Calculated properties

Crystal & Symmetry & Functional & Result \\
\hline
L12 Pd₃Pt & Pm3̄m & r2SCAN & site moments (Pd) 0.38 μB; site moments (Pt) 0.42 μB \\
Ga₂GeHf & I4/mmm & r2SCAN & resistivity times mean free path along worst axis 9.82 ×10⁻¹⁶ Ω m² \\
LaN₃O₃SrTa₂ & P1 & r2SCAN & mean Bader basin volume (Sr) 15.7 Å³; mean Bader basin volume (La) 18.2 Å³; mean Bader basin volume (Ta) 9.5 Å³; mean Bader basin volume (O) 12.4 Å³; mean Bader basin volume (N) 14.0 Å³ \\
Cu₂RhY₃ & P4/mmm & r2SCAN & interband ε2 (0.5 eV) 82; interband ε2 (0.75 eV) 36; interband ε2 (1 eV) 25; interband ε2 (1.25 eV) 15; interband ε2 (1.5 eV) 10; interband ε2 (2 eV) 8.3 \\
O₂SbV & C2/m & r2SCAN+U & states at Fermi level with spin-orbit coupling 0.29 per eV per atom \\
F₄MoO₂Rb₂ & Cmc2₁ & HSE06 & computed band gap 5.3 eV \\
Ca4MgSn3 & I4/mcm & r2SCAN & interband ε2 (0.5 eV) 25; interband ε2 (0.75 eV) 9.3; interband ε2 (1 eV) 2.9; interband ε2 (1.25 eV) 3.7; interband ε2 (1.5 eV) 11; interband ε2 (2 eV) 18 \\
CuGe₁₃PSi₁₇ & Pm & r2SCAN & states at the Fermi level per eV per atom of its element (Cu 3d) 0.18; states at the Fermi level per eV per atom of its element (Ge 4s) 0.009; states at the Fermi level per eV per atom of its element (Ge 4p) 0.025; states at the Fermi level per eV per atom of its element (Si 3p) 0.057; states at the Fermi level per eV per atom of its element (P 3p) 0.22 \\
Nb₁₄SnTi & P4/mmm & r2SCAN & states at the Fermi level 1.18 per eV per atom \\
AlAu₈In₂ & C2/m & r2SCAN & electrons per atom (filled shells, Al 3p) 2.5; band centre from the Fermi level (filled shells, Al 3p) -4.20 eV \\
Ga₄Mg₃Pt₄ & Immm & r2SCAN & permittivity at 633 nm (ε1) -12; permittivity at 633 nm (ε2) 14 \\
Ca₂Ge₃Ir₄Mg & P4̄m2 & r2SCAN & states at the Fermi level per eV per atom of its element (Ca 3d) 0.22; states at the Fermi level per eV per atom of its element (Ir 5d) 0.35; states at the Fermi level per eV per atom of its element (Ge 4s) 0.054; states at the Fermi level per eV per atom of its element (Ge 4p) 0.27 \\